Zr9C2N4 in P-3c1 | r2SCAN, harmonic | top of the phonon spectrum by r2SCAN: 575 cm⁻¹ | lowest phonon among the waves that double the cell (negative if imaginary) by r2SCAN: 41 cm⁻¹ | ratio of the lowest phonon gap's upper edge to its lower (1 if there is no gap) by r2SCAN: 1.32 | harmonic heat capacity per volume at 298 K by r2SCAN: 2.307 MJ/(m³·K)